Calculated properties

When a stack of MoSe2, MoSe2 and WSe2 (bottom to top) in AbA BcB CaC stacking (sites lettered from the bottom, anions in capitals, strained to a common lattice) is calculated with HSE06 on r2SCAN+rVV10 geometries (remark: not checked against measurements), the share of the conduction band minimum on layer 2 from the bottom is 0.00 % and the share of the conduction band minimum on layer 3 from the bottom is 0.00 %.